Crystal & Space group & Case & Theory & Film refractive index at 365 nm & Film extinction coefficient at 365 nm \\
\hline
CaMn$_{2}$Bi$_{2}$ & P-3m1, No. 164 & gap: own, wavelength: 365, period: 100, width: 30, height: 150 & r2SCAN, with independent particles & 2.96 & 2.28 \\